Calculated properties

Compound, Space group, System, Method, Result
CoNi5Ga6, "Immm, #71", -, r2SCAN meta-GGA, mean atoms-in-molecules (AIM) basin volume for Co 11.9 Å³; mean atoms-in-molecules (AIM) basin volume for Ni 12.1 Å³; mean atoms-in-molecules (AIM) basin volume for Ga 11.8 Å³
ordered Ti3In0.5Ga0.5, "Pm-3, #200", -, r2SCAN meta-GGA, magnitude of the In quadrupole coupling constant 2.89 MHz; highest In NQR frequency 0.466 MHz; Ga-site V_zz 0.18 ×10²¹ V/m²; quadrupole asymmetry parameter for gallium 0.85; magnitude of the Ga quadrupole coupling constant 0.743 MHz; highest Ga NQR frequency 0.414 MHz
La2RhPt3Ga4, P-4m2, -, r2SCAN meta-GGA, average volume per atom 19.3 Å3/atom
Ca3MgSe4, "P4/mmm, #123", -, r²SCAN+rVV10, bulk modulus B_0 56 GPa
AgGa6Al5, C2/m, -, r2SCAN meta-GGA, average volume per atom 17.3 Å3/atom
LuFeH5, "Cmcm, #63", Mössbauer hyperfine parameters of 57Fe, r2SCAN meta-GGA, Fe isomer shift δ (vs. α-Fe) 0.07 mm/s; QS(Fe) 1.51 mm/s; Fe-site V_zz 8.89 ×10²¹ V/m²; quadrupole asymmetry parameter for iron 0.34
Hf2AgAu, "Pmma, #51", -, r2SCAN meta-GGA, Ag-site V_zz -5.80 ×10²¹ V/m²; quadrupole asymmetry parameter for silver 0.42
Ba2In5Sn3, "Ibam, #72", -, r2SCAN meta-GGA, enthalpy of formation -0.45 eV atom⁻¹
Zr2Mn3Ir, R-3m, -, r2SCAN meta-GGA, CIELAB lightness L* 79; a* (CIELAB colour) 0.00; b* (CIELAB color) 2; CIELAB chroma 3
SrIr4Sn6, "I-42m, #121", -, r2SCAN meta-GGA, Ir–Sn nearest-neighbor distance 2.60 Å; Sr–Ir nearest-neighbor distance 3.29 Å
CaMg3Cu8, "R3m, #160", -, r2SCAN meta-GGA, mean Bader charge on calcium atoms 1.29 e; mean Bader charge on magnesium atoms 1.53 e; mean Bader charge on copper atoms -0.73 e
Na2SiO3, Cmc21, -, r2SCAN meta-GGA, first-order pressure coefficient of the electronic gap 72.8 meV/GPa; computed derivative of the band gap with respect to ln V -5.01 eV; computed dE_g^dir/d ln V -5.53 eV; bulk modulus B 68.8 GPa
ZnAlSbTe, "R3m, #160", -, GW (G0W0 from r²SCAN), "computed smallest direct band-gap energy E_g,dir 2.28 eV; Z_VBM 0.78; quasiparticle renormalization factor Z at the CBM 0.80; computed E_g^SOC 2.06 eV; computed minimum vertical band gap in the presence of SOC 2.06 eV"
Zr4BiSbAs2, P-6m2, -, r2SCAN meta-GGA, magnitude of the Sb quadrupole coupling constant 61.1 MHz; highest Sb NQR frequency 18.3 MHz; As-site V_zz 1.44 ×10²¹ V/m²; quadrupole asymmetry parameter for arsenic 0.00; magnitude of the As quadrupole coupling constant 10.9 MHz; highest As NQR frequency 5.43 MHz
Rb2(O2)F2, "P2_1/c, #14", -, r2SCAN meta-GGA, electron effective mass 18.00 m_e
C18H16N4O2S, P1, -, r²SCAN+rVV10, m_h* (9° from a) 2.0 m_e; effective mass of holes at an angle of 7° to [011] 6.0 m_e
LaMgGe, "P4/nmm, #129", -, r2SCAN meta-GGA, average volume per atom 24.8 Å3/atom
Zn5Al, "P4/mmm, #123", -, r2SCAN meta-GGA, orbital-resolved DOS at E_F for Zn 3d (eV⁻¹ per Zn atom) 0.008; orbital-resolved DOS at E_F for Al 3p (eV⁻¹ per Al atom) 0.22
La2Rh3SnGe4, P-4m2, -, r2SCAN meta-GGA, mean imaginary dielectric constant ε₂ due to interband transitions at wavelengths of 800 to 2500 nm 30
TiVAl2, P4/mmm, -, r2SCAN meta-GGA, real permittivity ε′ at 633 nm 2.0; Im(ε) at 633 nm 21
Rh2Pd, "P-3m1, #164", -, r2SCAN meta-GGA, resistivity–mean free path product along the worst axis 5.00 ×10⁻¹⁶ Ω m²
TiMoGaC, "P-3m1, #164", -, r2SCAN meta-GGA, Mo–C nearest-neighbor distance 2.11 Å; Ti–C nearest-neighbor distance 2.11 Å; Mo–Ga nearest-neighbor distance 2.75 Å
NbMn3B2, P6/mmm, -, r2SCAN meta-GGA, orbital-resolved DOS at E_F for Nb 4d (eV⁻¹ per Nb atom) 0.75; orbital-resolved DOS at E_F for Mn 3d (eV⁻¹ per Mn atom) 0.66; orbital-resolved DOS at E_F for B 2p (eV⁻¹ per B atom) 0.11
C13H9NO4, "P-1, #2", -, r²SCAN+rVV10, C–H nearest-neighbor distance 1.08 Å; O–N nearest-neighbor distance 1.24 Å; C–O nearest-neighbor distance 1.34 Å; d_NN(C–C) 1.35 Å